InGaZnO4 (amorphous), O atom (bonded to 1 In, 1 Ga and 1 Zn; 3.81 Å from the defect) at interstitial H (charge +1; as a hydroxyl; nearest metals Zn at 2.3 Å, Zn at 2.6 Å, Zn at 2.6 Å, Zn at 2.7 Å and Ga at 2.8 Å); DFT-r2SCAN (remark: not checked against measurements; a learned potential made the glass; without the cell's charged background, about 0.2 eV higher per unit of positive charge; with the core hole its sign may differ); initial-state oxygen 1s core-electron binding energy minus its mean value in the film without defects: -0.26 eV; initial-state contribution to the O 1s binding energy shift, referenced to the same atom with no defect present: 0.02 eV